Calculated properties

Pd3GeAs [Pmc21] by r2SCAN meta-GGA → abs. cross section per particle volume (small sphere in water, 400–700 nm) 17 μm²/μm³, abs. cross section per particle volume (small sphere in water, 700–1350 nm) 5.0 μm²/μm³
Pt4Ca3Si4 [Immm] by r2SCAN meta-GGA → abs. cross section per particle volume (small sphere in water, 400–700 nm) 27 μm²/μm³, abs. cross section per particle volume (small sphere in water, 700–1350 nm) 8.1 μm²/μm³
InFe2Hf3 [P4/mmm] by r2SCAN meta-GGA → abs. cross section per particle volume (small sphere in water, 400–700 nm) 11 μm²/μm³, abs. cross section per particle volume (small sphere in water, 700–1350 nm) 5.4 μm²/μm³
Au2PdCa [P4/mmm] by r2SCAN meta-GGA → abs. cross section per particle volume (small sphere in water, 400–700 nm) 24 μm²/μm³, abs. cross section per particle volume (small sphere in water, 700–1350 nm) 4.0 μm²/μm³
Al4Mg8Sr [I4/mmm] by r2SCAN meta-GGA → abs. cross section per particle volume (small sphere in water, 400–700 nm) 8.7 μm²/μm³, abs. cross section per particle volume (small sphere in water, 700–1350 nm) 2.3 μm²/μm³
YPd3Al9 [R32] by r2SCAN meta-GGA → abs. cross section per particle volume (small sphere in water, 400–700 nm) 10 μm²/μm³, abs. cross section per particle volume (small sphere in water, 700–1350 nm) 4.7 μm²/μm³
Ga2In3Sr [Immm] by r2SCAN meta-GGA → abs. cross section per particle volume (small sphere in water, 400–700 nm) 10 μm²/μm³, abs. cross section per particle volume (small sphere in water, 700–1350 nm) 4.0 μm²/μm³
Sc6GeAs2S3 [C2/m] by r2SCAN meta-GGA → abs. cross section per particle volume (small sphere in water, 400–700 nm) 16 μm²/μm³, abs. cross section per particle volume (small sphere in water, 700–1350 nm) 12 μm²/μm³
Zr4NiAu [P4/mcc] by r2SCAN meta-GGA → abs. cross section per particle volume (small sphere in water, 400–700 nm) 17 μm²/μm³, abs. cross section per particle volume (small sphere in water, 700–1350 nm) 3.9 μm²/μm³
Sn7Pd2Ba3 [Cmmm] by r2SCAN meta-GGA → abs. cross section per particle volume (small sphere in water, 400–700 nm) 21 μm²/μm³, abs. cross section per particle volume (small sphere in water, 700–1350 nm) 5.9 μm²/μm³
Al3Zn3Nb [R-3m] by r2SCAN meta-GGA → abs. cross section per particle volume (small sphere in water, 400–700 nm) 12 μm²/μm³, abs. cross section per particle volume (small sphere in water, 700–1350 nm) 9.3 μm²/μm³
Pt3Sc2 [Fdd2] by r2SCAN meta-GGA → abs. cross section per particle volume (small sphere in water, 400–700 nm) 12 μm²/μm³, abs. cross section per particle volume (small sphere in water, 700–1350 nm) 4.1 μm²/μm³
ordered CuTe0.5S0.5 [P-4m2] by r2SCAN meta-GGA → abs. cross section per particle volume (small sphere in water, 400–700 nm) 51 μm²/μm³, abs. cross section per particle volume (small sphere in water, 700–1350 nm) 4.2 μm²/μm³
InIr4La2Si3 [P-4m2] by r2SCAN meta-GGA → abs. cross section per particle volume (small sphere in water, 400–700 nm) 15 μm²/μm³, abs. cross section per particle volume (small sphere in water, 700–1350 nm) 5.5 μm²/μm³
Al5Mg5Sr2 [Pmmm] by r2SCAN meta-GGA → abs. cross section per particle volume (small sphere in water, 400–700 nm) 12 μm²/μm³, abs. cross section per particle volume (small sphere in water, 700–1350 nm) 4.5 μm²/μm³
Ga2ZnRuLa [P4/mmm] by r2SCAN meta-GGA → abs. cross section per particle volume (small sphere in water, 400–700 nm) 13 μm²/μm³, abs. cross section per particle volume (small sphere in water, 700–1350 nm) 6.0 μm²/μm³
Sc8Ni2Ru [C2/m] by r2SCAN meta-GGA → abs. cross section per particle volume (small sphere in water, 400–700 nm) 13 μm²/μm³, abs. cross section per particle volume (small sphere in water, 700–1350 nm) 5.6 μm²/μm³
Er2Mg [I4/mmm] by r2SCAN meta-GGA → abs. cross section per particle volume (small sphere in water, 400–700 nm) 17 μm²/μm³, abs. cross section per particle volume (small sphere in water, 700–1350 nm) 6.6 μm²/μm³
SrLaPt8B2 [P6/mmm] by r2SCAN meta-GGA → abs. cross section per particle volume (small sphere in water, 400–700 nm) 15 μm²/μm³, abs. cross section per particle volume (small sphere in water, 700–1350 nm) 5.1 μm²/μm³
Au2YLaGe2 [P3m1] by r2SCAN meta-GGA → abs. cross section per particle volume (small sphere in water, 400–700 nm) 15 μm²/μm³, abs. cross section per particle volume (small sphere in water, 700–1350 nm) 2.0 μm²/μm³
IrPdTe3 [Cmc21] by r2SCAN meta-GGA → abs. cross section per particle volume (small sphere in water, 400–700 nm) 14 μm²/μm³, abs. cross section per particle volume (small sphere in water, 700–1350 nm) 6.4 μm²/μm³
ordered Zn2Ga0.5Al0.5 [Pmmm] by r2SCAN meta-GGA → abs. cross section per particle volume (small sphere in water, 400–700 nm) 5.5 μm²/μm³, abs. cross section per particle volume (small sphere in water, 700–1350 nm) 0.59 μm²/μm³
InCuHf4 [P4/mmm] by r2SCAN meta-GGA → abs. cross section per particle volume (small sphere in water, 400–700 nm) 13 μm²/μm³, abs. cross section per particle volume (small sphere in water, 700–1350 nm) 4.7 μm²/μm³
La2PdPt4Ga3 [P-4m2] by r2SCAN meta-GGA → abs. cross section per particle volume (small sphere in water, 400–700 nm) 19 μm²/μm³, abs. cross section per particle volume (small sphere in water, 700–1350 nm) 5.6 μm²/μm³